At the r²SCAN+rVV10 level, P63/mmc La(0001) on Cmcm InBr(010) shows a d_min (film–substrate) of 3.01 angstrom and an interface dipole barrier of -0.401 eV. At the r²SCAN+rVV10 level, Fm-3m Al(111) on R3c Ag3AsSe3(11-20) shows a d_min (film–substrate) of 2.53 angstrom and an interface dipole barrier of -0.557 eV. According to r²SCAN+rVV10, Cmc21 Si2N2O(010) on P41212 SiO2(101) has a d_min (film–substrate) of 1.62 angstrom. At the r²SCAN+rVV10 level, a cubic CoSi2(111)/β-Mg2Si(111) stack shows a d_min (film–substrate) of 2.48 angstrom and an interface dipole barrier of 2.25 eV.